DFT results

r2SCAN + a Boltzmann size-effect model gives B2 AuMg [Pm-3m] (grain-boundary-free, perfectly rough surfaces (p = 0), orientationally averaged) (remark: not checked against measurements; its bulk resistivity comes from a calculation that missed its lab check) a thin-film resistivity at 295 K (5 nm thick) of 14.0 μΩ cm, a thin-film resistivity at 295 K (10 nm thick) of 10.1 μΩ cm, a thin-film resistivity at 295 K (20 nm thick) of 7.87 μΩ cm and a thin-film resistivity at 295 K (50 nm thick) of 6.53 μΩ cm.
rev-vdW-DF2 with HSE06 band edges gives N in an interstitial position (N<sub>i</sub>) in diamond cubic Si [Fd-3m] (chemical potentials referenced to the elemental phases) (remark: a lower state may be missing; not checked against measurements) a formation energy with Fermi level in mid gap of 1.22 eV and a most stable charge with Fermi level in mid gap of 0.00 e.
r2SCAN+rVV10 on rev-vdW-DF2 geometries predicts that an ordered monolayer of the alcohol C18H38O (R-OH → RO* + ½ H2, R = octadecyl) on adsorbate-free Ru(0001) surface (remark: not checked against measurements; a small difference, which magnifies errors) has a reaction energy per added molecule (on going from 3.97 to 4.54 per nm², negative if favourable) of -2.4 eV and a reaction energy per added molecule (on going from 4.54 to 5.29 per nm², negative if favourable) of -1.0 eV.
DFT-PBEsol gives anatase TiO2 with 4 Ga for Ti and 4 Ta for Ti in 8 formula units (lowest arrangement found, stress-free, space group P2/c, the ideal anatase cell's axes a ≤ b) (remark: the same calculation in PBEsol on the r2SCAN+rVV10 structure missed its lab check) an optical permittivity along a of 4.47, an optical permittivity along b of 4.47 and an optical permittivity along c of 4.51.
r2SCAN on r2SCAN+rVV10 geometries predicts that an F atom (bonded to Al and Ru of the surface; one of 2 alike) of reacted F2 (split into 2 × F (on Al and Ru)) on clean RuAl(110) slab (surface concentration Γ = 1.00 nm⁻²) (remark: other products may be lower) has a Bader charge of F (ground state) of -0.83 e, a Bader charge of F (with the core hole, counting its charge) of -0.11 e and an adsorbate's gain of Bader electrons with the core hole (which overstates the charge transfer) of 0.30.
LAK on r2SCAN geometries predicts that Ia-3 In<sub>2</sub>O<sub>3</sub> containing 1.9×10²¹ Sc atoms/cm³ in place of 6.25% of the In atoms (periodic supercell, dopant charge state q = 0, site next to 6 O, undoped r2SCAN cell parameters, site point group 2, SOC not included) (remark: not checked against measurements; another form is close in energy, and other methods may prefer it) has a number of free carriers per dopant in the host's bands of 0.00.
RPBE predicts that W replacing Al (WAl) in tetragonal Al<sub>2</sub>Cu [I4/mcm] (remark: not checked against measurements) has a formation energy relative to that of W's most stable site (extreme Cu-rich limit, where a native defect costs no energy) of 0.00 eV, a formation energy relative to that of W's most stable site (extreme Al-rich limit, where a native defect costs no energy) of 0.42 eV and a formation energy relative to that of W's most stable site (chemical potentials midway between their two extremes) of 0.00 eV.
PBEsol on r2SCAN+rVV10 geometries gives a freestanding 6-cation-layer (100) slab cleaved from bulk C2/m β-Ga<sub>2</sub>O<sub>3</sub> (planes indexed in a 12.2 × 3.0 × 5.8 Å lattice, (2×1) surface mesh, loading of 2 HF/35 Å² on each face) (remark: not checked against measurements) a surface energy (mean of both faces, relative to the crystal and free HF at 0 K) of -0.25 J/m2, an energy relative to the bulk β (C2/m) phase and free HF at 0 K of -46.5 meV per cation and an energy change from the bare film (per HF taken up, negative if favorable) of -0.930 eV.